Simulation summary

According to PET-OMat-S+D3(BJ) (machine-learned potential), Ag2Ba2S2Se (C2/m) has a min. optical phonon freq. at Γ (imag. as negative) of 51.79 cm^-1. At the DFT-PBEsol level, a rhenium atom occupying an indium lattice site in InNb3 (Pm-3n) (1 out of 8) (remark: doubtful) shows a substitution energy E_sub of -0.98 eV.